Relaxed structures from a DFT study of an As vacancy near the interface of Al2O3 on In0.5Ga0.5As(110)

They can include metastable forms and reference structures, such as a clean host or a free molecule. Learned potentials proposed many of the starting structures, and made any amorphous part.

A periodic cell (Al60As53Ga30H4In24O90, charge -4, net moment 1 μB), relaxed in r2SCAN:
261
Lattice="11.849 0 0 0 12.4576 0 0.4713 -0.3127 30.4117" pbc="T T T"
As 1.525 8.361 0.208
As 7.284 8.425 0.181
As 1.583 0.139 0.322
As 1.526 4.228 0.288
As 7.536 4.407 0.487
Ga 2.97 6.304 0.575
As 7.757 0.08 0.732
Ga 9.071 2.394 0.685
Ga 8.765 6.579 0.679
Ga 8.832 10.212 0.716
Ga 2.623 10.426 0.872
Ga 2.696 2.232 0.994
H 8.641 0.192 1.955
In 11.882 0.094 2.494
In 5.944 8.347 2.474
In 0.154 8.355 2.478
In 5.864 0.048 2.605
In 0.155 4.262 2.57
In 5.931 4.324 2.601
As 10.316 6.325 2.572
As 4.314 10.415 2.619
As 10.346 10.399 2.638
As 4.38 2.202 2.736
As 4.278 6.328 2.68
As 10.362 2.219 2.77
As 1.624 0.08 4.629
As 7.507 8.388 4.596
As 7.492 0.063 4.679
As 7.54 4.24 4.671
Ga 8.906 6.336 4.658
As 1.635 8.362 4.656
Ga 2.975 10.45 4.724
Ga 8.898 10.452 4.687
Ga 8.882 2.135 4.752
Ga 2.965 2.192 4.823
As 1.565 4.253 4.815
Ga 3.004 6.283 4.793
In 11.894 0.09 6.739
As 10.244 6.297 6.702
In 5.95 8.321 6.739
In 11.873 8.343 6.734
As 4.392 10.44 6.738
As 10.304 10.45 6.717
In 5.937 0.107 6.814
As 10.248 2.123 6.768
In 5.942 4.216 6.793
As 4.293 2.163 6.912
As 4.312 6.272 6.873
In 11.822 4.218 7.022
As 1.652 -0.001 8.816
As 7.603 0.052 8.845
As 7.625 4.189 8.811
As 7.617 8.344 8.779
As 1.643 8.397 8.801
Ga 2.988 10.422 8.775
Ga 8.947 10.434 8.79
Ga 9.02 2.106 8.92
Ga 9.015 6.28 8.874
Ga 2.882 6.263 8.973
Ga 2.885 2.133 9.061
In 1.301 4.201 9.484
As 10.538 2.397 10.835
As 10.563 5.968 10.785
In 11.845 8.252 10.848
As 4.447 10.392 10.789
As 10.334 10.417 10.844
In 11.844 0.128 10.852
In 6.03 4.172 10.886
As 4.504 6.293 10.857
In 6.072 8.342 10.881
In 6.061 -0.013 10.954
As 4.505 2.041 10.967
As 1.692 4.132 12.591
Ga 9.065 2.104 12.79
Ga 3.081 6.159 12.833
Ga 9.103 6.198 12.786
Ga 3.107 10.375 12.829
As 1.749 -0.006 12.874
As 1.742 8.287 12.862
As 7.682 8.262 12.95
Ga 8.934 10.402 12.855
As 7.657 0.051 13.025
Ga 3.093 2.127 12.982
As 7.644 4.167 12.982
In 11.871 -0.057 14.814
In 0.278 4.132 14.805
As 4.593 10.431 14.834
As 10.477 2.112 14.872
As 10.487 6.2 14.921
In 12.004 8.359 14.933
As 10.311 10.322 14.865
In 5.984 4.115 15.034
As 4.36 6.188 14.958
In 6.006 8.231 14.977
As 4.451 2.017 15.15
In 6.269 0.032 15.286
Ga 2.627 6.459 16.676
Ga 3.093 10.36 16.735
As 1.596 -0.091 16.93
As 7.901 3.899 16.927
Ga 9.05 6.061 16.887
Ga 8.966 10.286 16.909
Ga 2.812 2.019 16.996
Ga 9.517 1.894 17.111
As 7.592 8.076 17.132
As 1.482 4.245 17.243
As 1.456 8.521 17.167
As 7.866 0.026 17.444
H 4.068 10.54 17.989
H 7.245 4.002 18.294
O 3.606 6.573 18.325
O 10.363 9.917 18.294
O 10.779 2.69 18.406
O 9.999 5.465 18.838
O 3.435 1.38 18.916
Al 11.313 4.304 18.971
O 5.006 3.993 19.136
O 10.448 0.361 19.171
Al 11.027 11.258 19.214
Al 2.133 0.088 19.276
Al 3.797 5.203 19.378
Al 3.887 7.772 19.573
Al 7.073 8.371 19.584
O 5.183 8.954 19.561
Al 9.772 9.026 19.722
O 8.078 9.8 19.682
O 0.831 11.102 19.745
Al 11.166 1.732 19.948
O 8.795 7.586 19.879
Al 4.054 2.607 19.999
O 6.305 11.494 20.056
O 2.807 3.995 20.233
Al 9.041 5.947 20.228
O 1.122 1.295 20.271
Al 4.884 10.55 20.294
O 3.232 11.227 20.271
O 5.973 2.228 20.415
Al 6.275 3.944 20.379
O 2.35 8.307 20.383
O 7.378 5.318 20.536
O 0.801 5.666 20.451
O 4.541 6.415 20.517
Al 1.93 10.047 20.552
O 10.968 3.534 20.685
O 11.324 8.458 20.68
Al 6.352 0.601 20.751
O 10.096 10.637 20.785
Al 8.154 11.129 20.755
Al 0.844 7.337 20.924
O 8.074 0.446 21.139
O 6.713 7.874 21.37
Al 1.699 4.543 21.492
Al 5.962 6.245 21.591
O 10.703 1.162 21.738
O 3.572 2.072 21.691
Al 1.876 1.711 21.796
O 5.477 4.42 21.913
O 9.866 5.851 21.859
Al 11.213 9.866 21.982
O 5.277 0.34 22.073
O 5.006 10.118 22.082
Al 10.257 4.114 22.213
O 1.223 9.89 22.168
Al 9.037 1.338 22.254
O 7.792 10.403 22.384
O 1.156 3.129 22.521
Al 6.478 9.185 22.524
O 8.77 3.077 22.604
O 2.66 5.35 22.733
O 0.604 7.02 22.739
O 1.434 0.429 22.97
Al 4.851 1.889 23.006
Al 10.66 7.071 22.997
Al 11.487 0.351 23.089
O 5.231 6.512 23.168
O 10.441 8.799 23.185
Al 4.784 11.531 23.231
Al 4.362 4.942 23.341
O 11.066 11.163 23.306
O 8.97 0.363 23.735
O 11.151 4.302 23.716
Al 2.007 9.582 23.729
O 2.928 8.093 23.823
O 6.482 1.885 23.896
Al 1.994 6.534 23.923
Al 7.991 11.305 23.933
O 4.106 0.649 24.148
Al 7.623 3.224 24.114
O 4.309 3.336 24.059
O 3.25 10.806 24.141
O 6.16 8.666 24.161
O 6.297 11.616 24.173
Al 0.487 2.915 24.308
O 11.21 1.472 24.415
Al 4.559 7.563 24.398
Al 2.363 0.499 24.5
O 6.936 4.68 24.639
O 10.147 6.625 24.615
Al 10.745 9.958 24.604
O 3.633 5.941 24.917
O 0.713 9.567 24.898
O 8.897 10.196 24.946
O 2.09 2.177 24.951
Al 6.031 0.565 25.304
Al 9.511 1.203 25.276
Al 11.256 5.253 25.266
O 8.846 2.857 25.354
O 0.938 6.308 25.392
Al 3.713 2.718 25.595
O 12.112 3.766 25.859
Al 6.586 8.433 25.878
O 2.071 -0.265 26.041
O 7.749 0.413 25.988
O 7.552 6.936 26.047
Al 3.361 10.992 25.996
O 4.87 8.058 26.116
Al 9.304 6.952 26.155
O 5.035 1.73 26.335
Al 6.874 5.24 26.273
O 4.993 11.416 26.274
O 10.813 10.257 26.379
Al 3.8 5.525 26.653
O 2.587 9.594 26.743
Al 0.718 9.822 26.747
O 2.996 3.911 26.753
O 10.237 5.582 26.766
Al 8.999 10.024 26.773
O 10.076 1.372 26.931
O 7.159 9.745 26.891
O 5.396 5.333 27.073
Al 1.206 6.726 27.146
Al 9.013 2.993 27.178
Al 1.317 3.578 27.275
O 9.476 8.301 27.258
O 2.925 6.883 27.433
O 7.77 4.273 27.467
Al 3.781 8.481 27.495
O 12.163 8.177 27.558
Al 5.805 10.682 27.676
Al 7.985 0.302 27.775
O 0.962 1.9 27.842
Al 1.766 0.211 27.939
O 0.655 11.216 27.941
O 9.095 11.38 27.938
O 0.756 5.196 27.958
Al 4.986 1.141 28.094
O 3.451 0.397 28.192
O 6.321 -0.179 28.29
O 8.023 1.975 28.292
O 10.429 3.449 28.31
Al 11.09 1.758 28.353
Al 10.868 5.146 28.383
O 4.773 9.525 28.427
Al 10.679 8.18 28.627
Al 10.818 11.306 28.656
Al 6.93 3.318 28.855
O 5.413 2.54 28.99
O 10.481 6.552 29.346
O 10.949 0.406 29.369
O 10.57 9.724 29.466
H 4.509 5.98 29.828

A periodic cell (Al60As53Ga30H4In24O90, charge -3), relaxed in r2SCAN:
261
Lattice="11.849 0 0 0 12.4576 0 0.4713 -0.3127 30.4117" pbc="T T T"
As 1.541 4.15 0.23
As 1.526 8.267 0.2
As 7.316 8.279 0.187
As 1.554 0.034 0.326
As 7.744 4.178 0.465
Ga 2.995 6.218 0.538
Ga 8.995 1.947 0.717
Ga 8.848 6.471 0.697
Ga 8.885 10.05 0.75
Ga 2.627 10.334 0.844
As 7.655 12.313 0.812
Ga 2.671 2.137 0.956
H 8.441 12.32 2.107
In 0.173 4.16 2.514
In 0.198 8.25 2.492
In 5.965 8.243 2.48
In 0.087 12.398 2.541
In 6.017 4.203 2.55
As 4.328 6.198 2.629
As 10.36 6.225 2.597
As 4.301 10.287 2.606
As 10.405 2.069 2.679
As 4.352 2.157 2.707
As 10.363 10.275 2.675
In 5.741 12.428 2.728
As 7.505 8.282 4.608
As 1.658 -0.026 4.655
As 7.485 -0.027 4.695
Ga 8.888 2.039 4.695
As 7.556 4.143 4.661
Ga 8.922 6.239 4.67
As 1.668 8.243 4.66
Ga 2.991 10.334 4.733
Ga 8.886 10.346 4.708
Ga 2.965 2.114 4.824
As 1.551 4.152 4.785
Ga 3.035 6.156 4.759
In 11.897 0.005 6.747
As 10.27 2.051 6.705
As 10.256 6.208 6.707
In 11.882 8.253 6.733
As 4.405 10.352 6.74
As 10.31 10.363 6.714
In 5.93 0.032 6.843
In 5.948 4.127 6.79
In 5.941 8.22 6.755
As 4.284 2.087 6.91
As 4.3 6.168 6.863
In 11.852 4.139 7.034
As 1.657 -0.075 8.813
As 7.614 -0.013 8.845
As 7.633 4.121 8.799
As 1.646 8.325 8.796
As 7.617 8.273 8.78
Ga 2.994 10.349 8.777
Ga 8.949 10.361 8.789
Ga 9.028 2.042 8.873
Ga 9.019 6.215 8.875
Ga 2.85 6.17 8.976
Ga 2.862 2.075 9.066
In 1.246 4.118 9.57
As 10.551 2.341 10.787
As 10.563 5.926 10.787
As 4.499 6.237 10.838
In 11.85 8.206 10.848
As 4.451 10.346 10.786
As 10.332 10.365 10.839
In 11.849 0.068 10.851
In 6.032 4.119 10.878
In 6.066 8.289 10.882
In 6.063 -0.055 10.954
As 4.501 1.994 10.956
As 1.698 4.105 12.599
Ga 9.078 2.085 12.771
Ga 3.088 6.132 12.827
Ga 9.099 6.17 12.789
Ga 3.107 10.346 12.829
As 1.748 -0.036 12.873
As 7.676 8.233 12.946
As 1.744 8.257 12.857
Ga 8.929 10.373 12.85
As 7.665 0.03 13.013
Ga 3.095 2.093 12.978
As 7.645 4.138 12.969
In 11.869 -0.071 14.814
In 0.27 4.125 14.808
As 4.59 10.42 14.833
As 10.478 2.099 14.858
As 10.476 6.188 14.921
In 11.997 8.343 14.922
As 10.309 10.309 14.855
In 5.983 4.101 15.026
As 4.36 6.176 14.955
In 6.004 8.221 14.98
As 4.448 2.006 15.142
In 6.268 0.023 15.276
Ga 2.625 6.471 16.672
Ga 3.079 10.361 16.73
As 1.595 -0.08 16.928
As 7.895 3.903 16.919
Ga 9.042 6.068 16.897
Ga 8.964 10.292 16.9
Ga 2.808 2.033 16.99
Ga 9.506 1.899 17.098
As 7.588 8.086 17.135
As 1.478 4.259 17.241
As 1.44 8.525 17.156
As 7.861 0.027 17.431
H 4.047 10.533 17.989
H 7.234 3.985 18.285
O 3.601 6.606 18.323
O 10.36 9.942 18.289
O 10.761 2.714 18.394
O 9.986 5.495 18.827
O 3.43 1.414 18.915
Al 11.294 4.324 18.95
O 5.002 4.031 19.138
O 10.442 0.391 19.161
Al 11.024 11.289 19.201
Al 2.128 0.122 19.273
Al 3.793 5.241 19.381
Al 3.882 7.809 19.569
Al 7.069 8.403 19.585
O 5.183 8.988 19.565
Al 9.765 9.062 19.721
O 8.069 9.834 19.679
O 0.825 11.137 19.744
Al 11.159 1.763 19.936
O 8.792 7.621 19.881
Al 4.048 2.646 19.994
O 6.296 11.534 20.058
O 2.804 4.035 20.236
Al 9.038 5.982 20.226
O 1.116 1.331 20.266
Al 4.879 10.584 20.294
O 3.229 11.266 20.27
O 5.964 2.269 20.426
Al 6.269 3.986 20.382
O 2.348 8.351 20.383
O 7.375 5.356 20.536
O 0.805 5.715 20.464
O 4.536 6.454 20.518
Al 1.927 10.087 20.551
O 10.963 3.572 20.673
O 11.318 8.498 20.684
Al 8.146 11.168 20.745
Al 6.344 0.64 20.75
O 10.086 10.675 20.777
Al 0.842 7.384 20.928
O 8.067 0.488 21.13
O 6.713 7.914 21.375
Al 1.699 4.59 21.495
Al 5.957 6.289 21.594
O 10.697 1.203 21.728
O 3.566 2.113 21.69
Al 1.869 1.757 21.787
O 5.477 4.465 21.921
O 9.866 5.892 21.859
Al 11.204 9.91 21.973
O 5.274 0.385 22.079
O 4.998 10.157 22.088
Al 9.032 1.381 22.241
Al 10.263 4.157 22.207
O 1.214 9.936 22.166
O 7.78 10.451 22.382
O 1.152 3.173 22.522
Al 6.474 9.225 22.525
O 8.772 3.12 22.604
O 2.651 5.397 22.745
O 0.6 7.074 22.749
O 1.436 0.475 22.969
Al 4.847 1.94 22.998
Al 10.653 7.118 22.995
Al 11.489 0.395 23.073
O 5.221 6.564 23.171
O 10.435 8.847 23.184
Al 4.78 11.573 23.228
Al 4.354 4.995 23.342
O 11.055 11.211 23.296
O 8.958 0.409 23.726
O 11.149 4.351 23.72
Al 1.989 9.633 23.726
O 2.918 8.151 23.835
O 6.475 1.939 23.897
Al 1.986 6.589 23.929
Al 7.976 11.35 23.93
Al 7.621 3.277 24.106
O 4.303 3.387 24.059
O 3.234 10.861 24.145
O 4.11 0.7 24.158
O 6.159 8.713 24.168
O 6.281 11.657 24.186
Al 0.486 2.966 24.307
O 11.209 1.52 24.398
Al 4.554 7.621 24.403
Al 2.365 0.544 24.496
O 10.144 6.681 24.622
Al 10.731 10.006 24.592
O 6.946 4.731 24.652
O 3.628 6.002 24.924
O 0.714 9.647 24.913
O 8.873 10.24 24.949
O 2.086 2.22 24.964
Al 9.521 1.251 25.246
Al 6.019 0.628 25.284
Al 11.251 5.307 25.267
O 8.843 2.898 25.351
O 0.928 6.368 25.404
Al 3.711 2.772 25.592
O 12.109 3.815 25.867
Al 6.578 8.499 25.888
O 2.065 -0.218 26.05
O 7.737 0.453 25.976
Al 3.347 11.021 25.987
O 7.548 6.998 26.064
O 4.847 8.157 26.121
Al 9.301 7.014 26.162
O 5.03 1.779 26.34
Al 6.873 5.297 26.283
O 4.964 11.456 26.3
O 10.788 10.308 26.355
Al 3.797 5.59 26.658
O 3.004 3.968 26.755
O 10.22 5.626 26.768
O 2.542 9.692 26.821
Al 0.667 9.93 26.769
Al 9.005 10.086 26.782
O 10.101 1.407 26.896
O 7.157 9.807 26.916
O 5.395 5.421 27.078
Al 9.006 3.037 27.161
Al 1.194 6.804 27.153
Al 1.329 3.649 27.278
O 9.473 8.359 27.283
O 2.915 6.95 27.434
O 7.758 4.302 27.476
Al 3.759 8.55 27.514
O 12.157 8.264 27.576
Al 7.947 0.333 27.744
Al 5.784 10.724 27.692
O 0.959 1.951 27.833
Al 1.77 0.286 27.873
O 0.754 5.258 27.958
O 0.511 11.415 27.963
O 9.095 11.45 27.973
Al 4.977 1.198 28.095
O 3.425 0.498 28.231
O 6.304 -0.133 28.302
Al 11.098 1.834 28.276
O 8.049 1.989 28.278
O 10.42 3.491 28.324
Al 10.867 5.196 28.375
O 4.764 9.568 28.465
Al 10.679 8.242 28.642
Al 10.738 11.462 28.812
Al 6.961 3.326 28.86
O 5.434 2.582 28.997
O 10.505 6.598 29.351
O 10.706 0.672 29.505
O 10.575 9.799 29.502
H 4.521 5.905 29.78

A periodic cell (Al60As53Ga30H4In24O90, charge -2, net moment 1 μB), relaxed in r2SCAN:
261
Lattice="11.849 0 0 0 12.4576 0 0.4713 -0.3127 30.4117" pbc="T T T"
As 1.653 8.266 0.202
As 7.409 8.271 0.221
As 1.662 0.002 0.335
As 1.571 4.147 0.337
As 7.836 4.175 0.469
Ga 3.075 6.183 0.52
Ga 9.093 1.955 0.74
Ga 8.938 6.464 0.746
Ga 8.967 10.062 0.761
As 7.745 12.32 0.822
Ga 2.765 10.318 0.877
Ga 2.744 2.125 0.953
H 8.541 12.314 2.111
In 0.3 8.229 2.475
In 6.089 8.203 2.523
In 0.192 12.382 2.54
In 6.132 4.182 2.561
As 4.435 6.172 2.588
As 10.47 6.205 2.642
As 10.496 2.04 2.722
As 4.46 2.135 2.672
In 0.264 4.129 2.654
As 4.432 10.266 2.671
As 10.472 10.261 2.664
In 5.865 12.424 2.764
As 7.704 8.201 4.618
As 1.72 -0.048 4.681
As 7.638 -0.037 4.72
As 7.693 4.095 4.665
Ga 3.134 6.109 4.689
As 1.737 8.197 4.662
Ga 3.034 10.303 4.745
Ga 8.987 10.31 4.676
Ga 9.087 2.035 4.82
Ga 3.06 2.09 4.757
Ga 9.142 6.127 4.786
As 1.664 4.118 4.941
In 11.858 0.004 6.714
In 6.042 4.089 6.732
As 4.497 6.197 6.712
In 11.869 8.187 6.682
In 6.073 8.254 6.672
As 10.334 10.319 6.717
In 6.017 -0.062 6.789
As 4.424 2.014 6.797
As 10.544 2.256 6.821
As 10.574 5.921 6.829
As 4.441 10.31 6.765
In 1.039 4.185 7.748
Ga 2.803 6.111 8.54
Ga 9.025 1.966 8.748
Ga 2.75 2.059 8.697
Ga 9.028 6.128 8.743
As 1.655 8.293 8.726
As 7.608 -0.082 8.848
As 7.636 4.045 8.814
As 7.628 8.191 8.774
Ga 3.018 10.305 8.802
Ga 8.947 10.288 8.77
As 1.631 12.321 8.775
In 11.92 3.958 10.577
As 4.277 6.069 10.64
As 4.259 1.99 10.773
In 5.918 4.024 10.8
In 5.929 8.113 10.778
In 11.9 8.182 10.787
As 4.42 10.259 10.841
As 10.279 10.257 10.845
In 5.916 -0.05 10.857
As 10.269 1.934 10.909
As 10.324 6.077 10.863
In 11.892 12.332 10.853
Ga 3.033 6.075 12.749
As 1.65 4.014 12.778
As 1.687 8.171 12.848
Ga 8.787 10.277 12.809
Ga 8.874 1.923 12.947
Ga 3.034 1.954 12.923
As 7.477 4 12.947
Ga 8.875 6.05 12.873
As 7.503 8.129 12.904
Ga 3.089 10.234 12.911
As 1.707 12.294 12.917
As 7.436 -0.103 13.008
In 11.768 8.165 14.766
As 10.189 10.22 14.802
As 10.41 1.953 14.928
In 11.986 4.019 14.921
As 10.287 6.022 14.908
As 4.274 6.079 14.905
In 11.823 12.249 14.858
In 5.945 8.108 15.024
As 4.439 10.245 15.034
As 4.371 1.914 15.1
In 5.908 4.014 15.074
In 6.13 -0.104 15.333
Ga 2.511 6.33 16.621
Ga 2.707 9.921 16.747
As 7.842 3.822 16.946
Ga 8.926 10.247 16.904
Ga 2.767 1.93 16.977
Ga 8.964 6.004 16.977
As 1.598 12.203 16.969
As 1.019 8.178 17.06
Ga 9.483 1.81 17.2
As 7.548 8.044 17.16
As 1.428 4.138 17.259
As 7.791 -0.046 17.426
O 3.526 6.654 18.22
H 3.454 9.459 18.193
H 7.16 3.859 18.301
O 10.359 9.983 18.271
O 10.699 2.768 18.421
O 9.94 5.522 18.816
O 3.403 1.459 18.886
Al 11.268 4.37 18.992
O 10.456 0.441 19.078
O 4.974 4.112 19.093
Al 11.037 11.331 19.179
Al 2.122 0.145 19.294
Al 3.859 8.004 19.334
Al 3.804 5.367 19.363
Al 7.072 8.476 19.605
O 5.265 9.1 19.572
Al 9.773 9.121 19.723
O 8.087 9.9 19.675
O 0.825 11.179 19.78
Al 11.144 1.801 19.935
O 8.798 7.682 19.859
Al 4.018 2.731 19.95
O 6.312 11.606 20.083
O 2.798 4.14 20.2
Al 9.012 6.045 20.229
O 3.264 11.282 20.21
O 1.109 1.377 20.251
Al 6.241 4.066 20.341
O 2.313 8.385 20.309
O 5.942 2.344 20.402
O 0.739 5.747 20.429
O 4.557 6.636 20.379
Al 4.923 10.636 20.377
O 7.354 5.424 20.498
Al 1.949 10.113 20.542
O 10.949 3.614 20.687
O 11.313 8.559 20.675
Al 8.149 11.236 20.746
Al 6.345 0.722 20.756
O 10.102 10.75 20.762
Al 0.83 7.427 20.885
O 8.074 0.569 21.115
O 6.747 7.982 21.388
Al 1.683 4.656 21.468
Al 5.904 6.396 21.531
O 3.559 2.178 21.647
O 10.693 1.227 21.696
Al 1.867 1.816 21.772
O 5.412 4.579 21.846
O 9.852 5.956 21.85
Al 11.222 9.972 21.963
O 5.264 0.444 22.072
O 5.017 10.214 22.138
Al 9.038 1.445 22.24
Al 10.254 4.227 22.208
O 1.239 9.984 22.16
O 7.795 10.519 22.386
O 1.153 3.234 22.497
O 8.781 3.18 22.604
Al 6.506 9.276 22.55
O 2.638 5.469 22.712
O 0.599 7.124 22.717
O 1.443 0.532 22.95
Al 4.839 2.006 22.974
Al 10.656 7.18 22.986
Al 11.496 0.448 23.056
O 5.187 6.653 23.118
O 10.448 8.91 23.176
Al 4.341 5.073 23.308
O 11.074 11.266 23.292
Al 4.792 11.645 23.255
O 8.973 0.47 23.719
O 11.16 4.421 23.704
Al 2 9.697 23.727
O 2.922 8.216 23.84
O 6.484 2.009 23.872
Al 1.986 6.657 23.908
Al 7.996 11.412 23.938
O 4.309 3.456 24.018
O 4.113 0.779 24.15
Al 7.637 3.342 24.105
O 3.233 10.94 24.144
O 6.188 8.755 24.184
O 6.301 11.737 24.191
Al 0.495 3.029 24.282
O 11.216 1.588 24.367
Al 4.562 7.681 24.397
Al 2.37 0.596 24.483
O 6.956 4.793 24.645
O 10.151 6.741 24.617
Al 10.748 10.063 24.592
O 2.092 2.279 24.941
O 3.641 6.054 24.899
O 0.727 9.707 24.914
O 8.893 10.304 24.954
Al 9.543 1.312 25.241
Al 6.061 0.72 25.271
O 8.859 2.957 25.348
Al 11.262 5.37 25.255
O 0.94 6.425 25.39
Al 3.73 2.825 25.558
O 12.115 3.87 25.842
Al 6.589 8.54 25.907
O 2.076 -0.154 26.045
O 7.766 0.52 25.97
Al 3.352 11.079 25.991
O 7.566 7.046 26.077
O 4.854 8.209 26.119
Al 9.318 7.068 26.166
O 5.057 1.847 26.323
Al 6.891 5.345 26.284
O 4.97 11.499 26.297
O 10.805 10.354 26.36
Al 3.813 5.643 26.635
O 3.024 4.017 26.724
O 10.251 5.688 26.768
O 2.553 9.75 26.826
Al 0.681 9.98 26.774
Al 9.023 10.136 26.789
O 10.137 1.464 26.885
O 7.175 9.858 26.921
O 5.408 5.475 27.063
Al 1.212 6.848 27.145
Al 9.031 3.091 27.159
Al 1.348 3.694 27.231
O 9.49 8.408 27.29
O 2.932 6.998 27.417
O 7.777 4.352 27.48
Al 3.769 8.601 27.516
O 12.18 8.309 27.579
Al 7.965 0.383 27.741
Al 5.794 10.776 27.687
O 0.983 2.015 27.829
Al 1.79 0.35 27.852
O 0.792 5.289 27.947
O 0.529 11.483 27.962
O 9.118 11.506 27.978
Al 4.999 1.263 28.082
O 3.439 0.582 28.219
O 6.319 -0.077 28.289
Al 11.122 1.891 28.273
O 8.085 2.034 28.276
O 10.444 3.545 28.316
Al 10.904 5.244 28.371
O 4.783 9.614 28.466
Al 10.701 8.283 28.643
Al 10.762 11.514 28.818
Al 7.003 3.367 28.871
O 5.471 2.634 28.997
O 10.564 6.639 29.361
O 10.744 0.732 29.516
O 10.615 9.844 29.497
H 4.556 5.824 29.727
